r2SCAN meta-GGA gives TbCoSi₂ (Cmcm, no. 63) an unscreened plasma frequency of 4.7 eV, an rms Fermi velocity √⟨v_F²⟩ of 0.57 ×10⁶ m/s, a total density of states at EF (spin up + spin down) of 0.42 per eV per atom, an electron-phonon coupling strength of 0.48, an electron-phonon coupling parameter for transport of 0.49 and a λtr-weighted median phonon energy of 16 meV. r2SCAN meta-GGA gives ZrTe₄ (P4/mcc, no. 124) an unscreened plasma frequency of 1.7 eV, an rms Fermi velocity √⟨v_F²⟩ of 0.41 ×10⁶ m/s, a total density of states at EF (spin up + spin down) of 0.21 per eV per atom, an electron-phonon coupling strength of 0.20, an electron-phonon coupling parameter for transport of 0.25 and a λtr-weighted median phonon energy of 11 meV. r2SCAN meta-GGA gives Ca2Pt3CuSi4 (P-4m2) an unscreened plasma frequency of 4.9 eV, an rms Fermi velocity √⟨v_F²⟩ of 0.65 ×10⁶ m/s, an ω_log of 12 meV, a ħω̄_2 of 20 meV, an EPC constant λ × second moment of the phonon energy ⟨ω²⟩ of 220 meV² and a phonon energy at which the cumulative electron-phonon coupling λ(ω) reaches half its total of 10 meV. r2SCAN meta-GGA predicts that Sc4RhIr2 (R-3m) has an unscreened plasma frequency of 3.7 eV, an rms Fermi velocity √⟨v_F²⟩ of 0.41 ×10⁶ m/s, a total density of states at EF (spin up + spin down) of 0.59 per eV per atom, an electron-phonon coupling strength of 0.28, an electron-phonon coupling parameter for transport of 0.28 and a λtr-weighted median phonon energy of 17 meV.